At the rev-vdW-DF2 level, the O_Rh defect 5.2 Å below the Rh(110) surface (O relaxes off the site) shows a vertical offset of O above the highest atoms of the clean substrate of -4.45 Å, a displacement Δr of O from its nominal lattice site of 0.94 Å, a nearest O–Rh separation of 1.99 Å, an O Bader charge of -0.75 e and a max. host atom displacement of 0.06 Å.
According to r2SCAN-D4//ωB97X-D3(BJ), the gas-phase dissociative ionization e⁻ + AsOI → AsO⁺ + I + 2 e⁻ (remark: not checked against measurements) has a thermochemical onset at 0 K of 10.84 eV.
At the harmonic transition-state theory on r2SCAN+rVV10//rev-vdW-DF2 level, the reaction AlH(CH3)2* + ScCl3* → AlH(CH3)2Cl* + ScCl2* on Al/Sc-terminated Al3Sc(111) (remark: the same calculation in rev-vdW-DF2 missed its lab check on barriers; the saddle has no imaginary mode on a rigid slab) shows a 200 °C forward rate constant per site at unit coverages, log10(k/s⁻¹) of -1.1, a 300 °C forward rate constant per site at unit coverages, log10(k/s⁻¹) of 1.4, a 400 °C forward rate constant per site at unit coverages, log10(k/s⁻¹) of 3.2 and a log10 of the site-normalized backward rate constant in s⁻¹ at unit coverages, 300 °C of 8.4.
According to ωB97X-D3(BJ), the transition state of the gas-phase oxidative addition Pt(CH2CHCH2)2 + HI → PtH(CH2CHCH2)2I (singlet path) has an imaginary frequency ν‡ (absolute value) of 203 1/cm and a Hirshfeld fragment charge (first reactant) of 0.24 e.
According to LAK on r2SCAN geometries, an O atom (of a hydroxyl; neighbours Ga at 1.85 Å (which has 4 O), Zn at 2.01 Å (5 O); H at 0.966 Å; 0.97 Å from the defect) at interstitial H (charge +1; as a hydroxyl; nearest metals Ga at 2.5 Å, Zn at 2.6 Å, Ga at 2.8 Å, Ga at 3.4 Å and Zn at 3.5 Å) in amorphous gallium-zinc oxide (5:1 Ga:Zn) (remark: such values missed their lab check; a learned potential made the glass; includes a lasting rearrangement of the glass; the sign means little, as η is near 1) has a nuclear quadrupole coupling constant C_Q of ¹⁷O of -7.33 MHz and an asymmetry ηQ of the quadrupole coupling tensor of 0.89.
At the r²SCAN level, interstitial H near the interface of amorphous ZrO2 on amorphous Al2O3 (2.2 Å into the amorphous Al2O3 from interface 1, bonded to 1 O at charge +1, bonded to 1 Al at charge -1, Fermi level at the VBM of amorphous ZrO2, against H2 molecules) (remark: one site in one model; not checked against measurements) shows a formation energy of the defect with charge q = +1 of -2.93 eV and a formation energy of the defect with charge q = -1 of 3.73 eV.
According to r2SCAN+rVV10, Mo_3 cluster on clean Si-Co-Si-trilayer-terminated CoSi2(111) (remark: this method missed its lab check; reactions weren't searched for, so a lower one may exist) has an energy of the surface-bond-breaking configuration relative to the lowest-energy intact configuration of -2.40 eV.
At the HISS level, an antimony substitutional complexed with a nitrogen interstitial in diamond cubic Si in Fd-3m, #227 (net spin 1 μB at charge +1 and 0 μB at charge 0) (remark: other motions may carry the capture; such barriers missed their lab check, and real ones can be far lower) shows a Marcus electron-capture barrier, q = +1 of 0.04 eV.
At the rev-vdW-DF2 level, Pd9Si2 in Pnma, #62 shows a maximum phonon frequency without LO-TO splitting of 387 1/cm, a zero-point vibrational energy (ZPVE) of 0.030 eV per atom and a lattice vibrational entropy at T = 298 K per mol of formula units of 386.2 J/(mol K).
According to r²SCAN, two CsCl-type RuSi(110) crystals separated by 7 atomic planes of rock-salt TaN(111) with Ta termination (listed from the bottom up, matched at 8:11:8 surface cells, strained by up to 3.6%, each crystal's close-packed rows turned from the last one's by 8° then 8°) (remark: an idealized interface) has a net Bader charge per unit area of the lower RuSi of -4.9 e/nm², a net Bader charge of the TaN normalised by interface area of 9.8 e/nm² and a net Bader charge per area of the upper RuSi of -4.9 e/nm².
At the ωB97X-D3(BJ) level, gaseous AlMe(OH)2⁺ (doublet, cation of: dihydroxo(methyl)aluminium) shows an Al partial atomic charge (Hirshfeld) of 0.91 e, a Hirshfeld fragment charge of the CH3 ligand of 0.37 e, a net Hirshfeld charge per coordinated OH group of -0.14 e, an unpaired spin population on aluminum from Hirshfeld analysis of 0.18, a Hirshfeld spin population of the methyl group of 0.76 and a Hirshfeld spin population on each OH ligand of 0.03.
At the r2SCAN + Landauer transport level, the CsCl-type RuAl Σ3 (112)[1-10] symmetric tilt boundary with Al replacing Ru (1.15 solute atoms per nm²) (remark: this method missed its lab check on pure metals' clean boundaries; may not be converged) shows a RA_doped − RA_clean of 0.226 fΩ m², a resistance–area product (RA) of 0.882 fΩ m², an average probability of electron reflection of 54.5 % and a specific Landauer conductance (per unit area) of 0.6187 ×10¹⁵ S/m².
At the ωB97M-V//ωB97X-D3(BJ) level, gaseous Rh(SiH3)(CO) (name: carbonyl(silyl)rhodium) (remark: not checked against measurements) shows a VIE of 8.06 eV, an adiabatic ionisation energy of 7.61 eV, an electron affinity (vertical) of 0.57 eV, an AEA of 1.46 eV and a vertical detachment energy of the anion of 2.74 eV.
At the PBEsol ΔSCF on r2SCAN+rVV10 geometries level, an N atom (in a molecule with no bond to the surface; bonded to 2 C; accepting an H bond from O) of intact adsorbed imidazole on (101)-oriented α-cristobalite SiO2 with a single-silanol surface concentration of 4.9 × 10¹⁴ cm⁻² (coverage 0.61 per nm²) (remark: its lab check passed, but had no case like this) shows a binding energy Eb of the nitrogen 1s level with respect to the vacuum level of the surface without adsorbates (calibrated to one measured line) of 404.67 eV.
According to PBE0-D3(BJ)//ωB97X-D3(BJ), gaseous TiClBr3 (name: tribromochlorotitanium) has a VIE of 10.41 eV.
According to binary-encounter-Bethe (BEB) theory on Hartree-Fock orbitals with an ωB97M-V threshold, gaseous Ru(allyl)Br(CO)3 (name: (allyl)bromotricarbonylruthenium) (remark: not checked against measurements; Hartree-Fock's electronic state may differ from DFT's) has a total electron ionization cross section at 70 eV of 22.8 Å², a total electron ionization cross section at 100 eV of 22.6 Å², a total electron ionization cross section at 200 eV of 18.5 Å², a total electron ionization cross section at 500 eV of 11.2 Å² and a total electron ionization cross section at 1000 eV of 6.86 Å².
At the HSE06 on r2SCAN geometries level, a Zn atom (bonded to 4 O; 3.70 Å from the defect) at an O vacancy (charge 0; the missing O was bonded to 1 In, 1 Ga and 2 Zn; nearest metals Zn at 1.8 Å, Ga at 1.9 Å, In at 2.0 Å, Zn at 2.5 Å and Zn at 3.7 Å) in amorphous InGaZnO4 cooled from the melt at 270 K/ps (remark: such values missed their lab check; a learned potential made the glass) shows a nuclear quadrupole coupling constant C_Q of ⁶⁷Zn of 17.2 MHz.
At the r2SCAN-D4//ωB97X-D3(BJ) level, gaseous HfCl(OMe)3 (name: chlorotrimethoxohafnium) (remark: not checked against measurements; the ion is at best metastable) shows a vertical detachment energy of the anion of 1.76 eV.
At the HSE06 on r2SCAN geometries level, a Zn atom (neighbours O at 1.89, 1.96, 2.06 and 2.15 Å; nearest metal Zn at 2.69 Å; 4.09 Å from the defect) at interstitial H (charge 0; as H on metal; nearest metals Zn at 1.6 Å, Zn at 1.7 Å, Zn at 2.6 Å, Zn at 2.7 Å and Ga at 3.3 Å) in amorphous gallium-zinc oxide (1:5 Ga:Zn) (remark: a learned potential made the glass; the structure isn't a minimum in HSE06; the isotropic part lacks core polarization; this form is never the stable one in HSE06) shows an isotropic HFCC of ⁶⁷Zn of -9.6 MHz, a zinc-67 principal hyperfine parameter A of smallest magnitude of -8.3 MHz, a principal value of A(⁶⁷Zn) with the second-largest magnitude of -9.2 MHz and a largest-magnitude ⁶⁷Zn A-tensor principal component of -11.2 MHz.
At the ωB97M-V//ωB97X-D3(BJ) level, bond scission in a free Pt(CO)3 molecule to form Pt(CO)2 and CO (remark: not checked against measurements) shows a bond dissociation energy at 0 K of 0.91 eV.
According to LAK on r2SCAN geometries, an In atom (neighbours O at 2.08, 2.12, 2.12, 2.13 and 2.25 Å; nearest metal In at 3.20 Å; 4.37 Å from the defect) at an O vacancy (charge +1; the missing O was bonded to 3 In; nearest metals In at 2.2 Å, In at 2.2 Å, In at 2.4 Å, Zn at 3.2 Å and Zn at 3.4 Å) in amorphous In-Zn oxide (In:Zn = 1:1) (remark: a learned potential made the glass; it may ionize in a larger cell; this form is never the stable one in HSE06) has an atomic s spin population ρs in the PAW sphere of 0.003 electrons, a p-projected spin density integrated over the atomic PAW sphere of 0.001 electrons and a d component of the site-projected spin magnetisation (PAW sphere) of 0.001 electrons.
At the r2SCAN+rVV10//rev-vdW-DF2 level, CH3C(O)2CHC(CH3)O adsorbed on Mo(111) (remark: the same calculation in rev-vdW-DF2 missed its lab check) shows a ΔE_form with CH4, H2O and H2 gases as the energy reference of 1.98 eV.
At the r2SCAN+rVV10 level, tungsten incorporated on the gallium sublattice in zinc blende GaSb (remark: this charge state isn't settled) shows a net atomic charge of W from Bader analysis, defect charge state 0 of 0.48 e and a net atomic charge of W from Bader analysis, defect charge state -1 of 0.39 e.
At the scalar-relativistic LDA level, the Ca + Ru system (two neutral atoms in free space) (lowest electronic state found, head-on collision, by centre-of-mass energy) (remark: not checked against measurements) shows a distance of closest approach at 1 eV of 1.584 Å, a distance of closest approach at 3 eV of 1.527 Å, a distance of closest approach at 10 eV of 1.407 Å, a distance of closest approach at 30 eV of 1.237 Å, a distance of closest approach at 100 eV of 1.007 Å and a distance of closest approach at 300 eV of 0.799 Å.
At the PBE0-D3(BJ)//ωB97X-D3(BJ) level, the gas-phase dissociative electron attachment e⁻ + SnH2(OH2) → SnH(OH2) + H⁻ (remark: not checked against measurements) shows a thermochemical onset at 0 K of 2.06 eV.
At the transition-state theory on optB88-vdW//r2SCAN+rVV10 level, the reaction HfCp(NMe2)3 → Hf(C5H5)(NMe2)2* + NMe2* (HfCp(NMe2)3 = (cyclopentadienyl)tris(dimethylamido)hafnium) at a full inhibitor layer of acetylacetone (enol) (bound by Hacac → C5H7O2* + ½ H2; 2.7 per nm²), less one molecule per cell, on pristine Cu(111) (1.48 nm² cell, gas at 10 Pa) (remark: not checked against measurements; an unconfirmed saddle; the inhibitors move aside, over an unknown barrier; the product can fall back, so it assumes a further step that takes 1 s; with estimated vibrations) shows a log10 of net reaction events per site per second at 150 °C, disregarding competing reactions of -17.6, a log10 of net reaction events per site per second at 250 °C, disregarding competing reactions of -17.5 and a log10 of net reaction events per site per second at 350 °C, disregarding competing reactions of -17.4.
According to ωB97M-V//ωB97X-D3(BJ), the gas-phase ligand-exchange reaction HfF4 + Al(C2H5)3 → Hf(C2H5)F3 + Al(C2H5)2F (remark: not checked against measurements; one step's saddle wasn't found in DFT) has a relative enthalpy ΔH of the singlet TS in step 2 of 2 at 298 K (separated reactants as zero) of -53.4 kJ mol⁻¹.
At the r2SCAN+rVV10//rev-vdW-DF2 level, SiH adsorbed on Ni-terminated δ-Ni2Si(100) (axes b < a < c) (1.05 nm² cell) (remark: not checked against measurements) shows an integral formation energy per adsorbate at 1.0 nm⁻², SiH4(g)/H2(g) references of -1.07 eV, an integral formation energy per adsorbate at 7.6 nm⁻², SiH4(g)/H2(g) references of -1.06 eV, an integral formation energy per adsorbate at 9.6 nm⁻², SiH4(g)/H2(g) references of -1.02 eV and an integral formation energy per adsorbate at 11.5 nm⁻², SiH4(g)/H2(g) references of -0.93 eV.
At the r²SCAN level, an O atom (bonded to 1 In and 2 Ga; to 2 In without the defect; 2.24 Å from the defect) at interstitial H (charge -1; as H on metal; nearest metals In at 1.7 Å, In at 2.0 Å, Ga at 3.2 Å, Ga at 3.5 Å and In at 3.5 Å) in amorphous indium-gallium oxide (1:1 In:Ga) (remark: not checked against measurements; a learned potential made the glass; usually not the lowest form at this charge; includes a lasting rearrangement of the glass; without the cell's charged background, about 0.2 eV higher per unit of positive charge; with the core hole its sign may differ) shows an O 1s binding energy shift in the initial-state approximation, relative to the O mean in the pristine film of -0.89 eV and a defect-induced initial-state shift in the O 1s binding energy of the same atom of 0.21 eV.
According to ωB97M-V/SMD//B3LYP-D4, Si(GeH3)2F-H(aq) (before any attack on the bond shown by the dash) has a Si-H WBO (bond to leaving group) of 0.92, a net atomic charge of the silicon centre from intrinsic atomic orbitals of 0.81 e, an IAO partial charge of the leaving hydrogen atom of -0.15 e, an orbital energy of the HOMO of -9.451 eV and a lowest unoccupied MO energy (orbital may be spatially diffuse) of 0.925 eV.
At the r2SCAN+rVV10 level, one CH4 molecule in Si28B6P4O75 model of BPSG with three B and two P for every 14 Si (at one cell's bottleneck, centred 2.88 Å from the nearest atom of the undisturbed glass, closest contact H to O 2.45 Å, at the transition state) (remark: the glass is a bond-switching model; bonds of the glass change; the gas only turns or shifts at the saddle; counted from a lower form of the glass) shows a rigid-host harmonic frequency ω of guest mode 13 (in descending order of frequency) of 160 1/cm and a rigid-host harmonic frequency ω of guest mode 14 (in descending order of frequency) of 130 1/cm.
According to PW6B95-D3(BJ)//ωB97X-D3(BJ), the reactant complex of the gas-phase protolysis WCl5 + CH3OH → W(CH3O)Cl4 + HCl (doublet) (remark: not checked against measurements; strong spin-orbit coupling is left out) has a ΔH_298 with respect to the isolated reactants of -77.7 kJ mol⁻¹.